Calculated properties

- Ir3Sr2Ge3 in P63/mcm, no. 193: r2SCAN+rVV10 density ρ 8.40 g cm⁻³, energy above the convex hull of competing phases 324 meV atom⁻¹, cohesive energy per atom 5.24 eV atom⁻¹, DOS at E_F 0.35 per eV per atom
- TeClF5 (tellurium chloropentafluoride) in P1, no. 1, (2 -1 2) face: r2SCAN+rVV10 surface energy per unit area 0.15 J m⁻²
- Hg3PdMo4Nb4 in C2/m, no. 12: r2SCAN meta-GGA magnetic moment per atom 0.00 μB per atom
- BeCu6Mg6 in R-3m, no. 166: r2SCAN meta-GGA atomic volume 14.8 Å3/atom
- Si2ON2 (disilicon dinitride oxide) in Pbcn, no. 60, (0 1 0) face: r2SCAN meta-GGA surface energy per unit area 2.27 J m⁻²
- In6S7 (hexaindium heptasulfide) in P21/m, no. 11: r2SCAN meta-GGA bulk modulus 44 GPa
- (0 1 0)-oriented Ti4Ca3SrO12 surface in Pm, no. 6: r2SCAN meta-GGA surface energy per unit area 1.24 J m⁻²
- Co3IrSi2P2 in P21, (010) surface, no spin: r2SCAN meta-GGA surface energy per unit area 2.05 J m⁻²